Simulation summary

K4Au7Ge2 in R-3m, silicon on the germanium site, substituted fraction x = 1/4
functional: N12
remark: doubtful: it includes the strain energy of another functional's geometry
substitution energy: -0.12 eV

SiN2 in Pa-3
functional: r²SCAN+rVV10
theoretical widest gap near the Fermi level: 5.749 eV
theoretical gap between filled and empty levels: 5.749 eV

Mg3Y3AgCuZn in P3, tin on the zinc site, substituted fraction x = 1/6
functional: LDA
density of states within about 0.4 eV of the Fermi level: 0.807 states/eV per atom

chalcopyrite AgInSe2 in I-42d, Ir substituting for In, 1 in 10
functional: r²SCAN
substitution energy: 3.49 eV

PtGe2 in Fm-3m, (110) facet, film 10.6 angstroms in thickness
functional: r²SCAN+SOC
density of states within about 0.2 eV of the Fermi level: 0.317 states/eV per atom

rhombohedral Bi2Se3, gadolinium on the bismuth site, substituted fraction x = 1/14
functional: LDA+U+SOC
net spin moment of the cell: 6.979 μB
largest spin moment on one atom: 6.850 μB
largest orbital moment on one atom, in size: 0.011 μB

zeta′-Au5Sn, bismuth on the tin site, substituted fraction x = 1/4
functional: HSE06
density of states within about 0.4 eV of the Fermi level: 0.242 states/eV per atom

Pt3Ir2Al in Cmmm
functional: r²SCAN
volume: 14.6 Å³ per atom

YAu2Ga2 in Cmme, cadmium on the gallium site (4-fold site), substituted fraction x = 1/12
functional: r²SCAN
density of states within about 0.4 eV of the Fermi level: 0.417 states/eV per atom

Ta3Mn7FeAl in P3m1
functional: r²SCAN
density of states within about 0.4 eV of the Fermi level: 0.861 states/eV per atom
spin polarisation near the Fermi level: 28.20 %
largest spin moment on one atom: 1.905 μB

4Hb-TaS2 in P63/mmc, Al substituting for Ta (site 1 of 2), 1 in 12
functional: LDA
remark: doubtful: it includes the strain energy of another functional's geometry
substitution energy: 1.09 eV

Mg4NiCu2 in R-3m, gold on the nickel site, substituted fraction x = 1/4
functional: SCAN+rVV10
density of states within about 0.4 eV of the Fermi level: 0.349 states/eV per atom

orthorhombic CuGeO3, antimony on the copper site, substituted fraction x = 1/8
functional: r²SCAN+D3(BJ)
remark: not the ground state; doubtful
substitution energy: 0.19 eV

ordered TiCl1.5I1.5 in P-62m
functional: optB86b-vdW
theoretical widest gap near the Fermi level: 0.263 eV
theoretical gap between filled and empty levels: 0.263 eV

MnAl5 in P-62m, (10-10) facet, film 4.0 angstroms in thickness
functional: r²SCAN
largest spin moment on one atom: 3.516 μB

Pd6S in P-31c, nickel on the palladium site, substituted fraction x = 1/36
functional: HSE06
remark: doubtful: it includes the strain energy of another functional's geometry
substitution energy: 0.49 eV

Rh2Co5 in R-3m, (11-20) facet, film 6.4 angstroms in thickness
functional: GGA-PBEsol
work function: 4.56 eV

Ta4AuC3 in P63/mmc
functional: optB88-vdW
density of states within about 0.4 eV of the Fermi level: 0.393 states/eV per atom

ordered Ta0.5Nb2.5In in I4/mmm
functional: GGA-PBEsol
volume: 18.4 Å³ per atom

In3AsSSe2 in Pmn21, (100) facet, film 10.3 angstroms in thickness
functional: BEEF-vdW
electron affinity: 4.67 eV

Co2CuAl2 in I4/mmm, (110) facet, film 4.0 angstroms in thickness
functional: r²SCAN
theoretical band gap: 0.00 eV

Ga8PGeAs5Sb in P1, closely spaced impurity pair
functional: GGA-PBEsol
remark: doubtful: the reference from which the result counts may be unsound
interaction energy of the pair (negative for attraction): 0.049 eV

NaMgSb in P4/nmm, copper on the magnesium site, substituted fraction x = 1/8
functional: r²SCAN
lattice constant a: 4.556 Å
lattice constant c: 7.681 Å
mean distance from the doped site to its 12 nearest neighbours: 3.171 Å
change in volume per atom: -3.047 %

CaZnGa3 in I-4m2
functional: HSE06
theoretical band gap: 0.00 eV